Simulation summary

r2SCAN meta-GGA predicts that the 11 O atoms (those within 4 Å of the defect) at an O vacancy (charge 0; the missing O was bonded to 1 In, 1 Ga and 1 Zn; nearest metals Ga at 1.5 Å, Zn at 1.7 Å, In at 2.3 Å, Zn at 3.0 Å and Zn at 3.2 Å) in InGaZnO₄ (amorphous, low density, 5.24 g/cm³) (remark: not checked against measurements; a learned potential made the glass; the structure isn't a minimum in HSE06) has a mean O 1s ΔBE (initial state, same atoms, defective minus defect-free) of -0.02 eV.